First-principles data

Task: estimate the r2SCAN meta-GGA result for Nb3As (space group P42/n).
Answer: formation energy -0.5 eV per atom

Q: What does r2SCAN meta-GGA give for monoclinic NbTiCrSe4 (space group Cm)?
A: The bulk modulus B is 71 GPa.